Simulation summary

BaLaAgS3 (P21/m), (010) surface, 4.2 Å film by BLYP → E$_{vac}$ − E$_{VBM}$ 3.9 eV
rhombohedral ordered Mg$_{0.25}$Cd$_{0.25}$Zn$_{0.5}$Te (R3m), (11$\bar{2}$0) slab, film thickness 6.6 Å by r2SCAN+D3(BJ)-ATM → E$_{vac}$ − E$_{VBM}$ 5.6 eV